Q: What does RPBE on rescaled r²SCAN geometries give for a free-standing (112) slab, 1.09 nm thick, of niobium phosphide (I41md, #109) (10 atomic layers, unlike faces with the top one Nb-terminated, with 3.4 N atoms/nm² adsorbed in an ordered layer on the top face) (remark: functionals differ widely on its moments)?
A: The maximum magnetic moment per atomic site is 0.15 Bohr magnetons, the minimum atomic magnetic moment m_min (negative when opposite to the largest moment) is -0.02 Bohr magnetons and the Σμ_i over all atoms in the 21-atom cell is 0.18 Bohr magnetons.

Q: What does r2SCAN give for (10-10) cleavage with C replacing Al atoms at the fracture plane in aluminum nitride (P63mc, #186) (wurtzite structure, 1.62 C per nm² or 1 per 4 primitive cells of the plane, neutral cell, cut between atomic planes 1.79 Å apart, with Al and N outermost on both sides)?
A: The maximum atomic moment m_max at a rigid cleavage opening of 2.2 Å is 0.38 Bohr magnetons and the maximum local magnetic moment at large rigid separation is 0.34 Bohr magnetons.

Q: What does RPBE on rescaled r²SCAN geometries give for a free-standing (100) slab, 0.72 nm thick, of triniobium aluminide (Pm-3n, #223) (5 atomic layers, both faces Al/Nb-terminated) (remark: functionals differ widely on its moments)?
A: The maximum magnetic moment per atomic site is 0.00 Bohr magnetons.

Q: What does r2SCAN give for cleavage along the (01-12) plane of silicon carbide (P63mc, #186) (4H polytype, a corrugated cut whose sides interlock by 0.10 Å, with C outermost on one side and Si on the other) (remark: may depend on the slab's thickness)?
A: The maximum local magnetic moment at large rigid separation is 0.89 Bohr magnetons.